| Formula | Space group | Theory | Result |
|---|---|---|---|
| PbCdS2 | R3m | HSE06@PBE | calculated electronic band gap 1.97 eV |
| GaMg3O6Sc | R3m | PBEsol | electron effective mass 0.47 m_0 |